DFT results

In-Ga-Zn oxide (amorphous, 1:1:2 metal atomic ratio), O atom (of those within 4 Å) whose 1s level changes most at an O vacancy (charge 0) | LAK with a full core hole on r2SCAN geometries (remark: such values missed their lab check; a learned potential made the glass; some sites may ionize in a larger cell; some sites aren't minima in HSE06; some sites include a lasting rearrangement of the glass) | onset of the O K-edge absorption (where the cross-section reaches 0.25 Mb, with 1 eV broadening, calibrated to ZnO's measured peak, mean over 16 sites): 531.80 eV | onset of the O K-edge absorption (where the cross-section reaches 0.25 Mb, with 1 eV broadening, calibrated to ZnO's measured peak, lowest of 16 sites): 530.74 eV | onset of the O K-edge absorption (where the cross-section reaches 0.25 Mb, with 1 eV broadening, calibrated to ZnO's measured peak, highest of 16 sites): 532.60 eV | scatter (1σ) of the onset of the O K-edge absorption (over 16 sites): 0.48 eV | centroid of the O K-edge absorption (over 528 to 548 eV, with 1 eV broadening, calibrated to ZnO's measured peak, mean over 16 sites): 538.42 eV | centroid of the O K-edge absorption (over 528 to 548 eV, with 1 eV broadening, calibrated to ZnO's measured peak, lowest of 16 sites): 538.10 eV
Si46N32C26H28 model of a-SiCN:H at 21 at% H, reaction Si-H + NH3 → Si-NH2 + H2 of one molecule with one Si-H bond, single site chosen for low TS energy, bond length: 1.49 Å, attacked Si coordination: 1 H + 3 C, leaving H coordination: 1 Si | PBE0-D3(BJ) on r2SCAN+rVV10 geometries (remark: barely checked against measurements; the glass is a bond-switching model; other bonds change too; this glass's gap and easiest reactions may be those of defects; probably about 0.2 eV too low, to judge by coupled cluster on molecules; the highest of 2 saddles) | transition-state energy (relative to the free gas and the empty glass): 0.80 eV | activation barrier (from the molecule's lowest state beside the bond): 1.24 eV
surface reaction SiHI* → SiH* + I* on the Si-terminated PtSi(011) surface (axes b < a < c) | r2SCAN+rVV10//rev-vdW-DF2 (remark: not checked against measurements) | reaction energy (each species adsorbed separately): -0.54 eV
one H atom captured in an O vacancy in a-InGaZnO_x (In:Ga:Zn = 4:2:3) | DD-PBE0 (remark: a learned potential made the glass; not checked against measurements; in r2SCAN it would probably ionise first at some sites) | standard deviation over sites of the lowest single-hop barrier (charge +1, from H on metal to a hydroxyl): 0.22 eV | standard deviation over sites of the lowest single-hop barrier (charge +1, H moves among the metals): 0.58 eV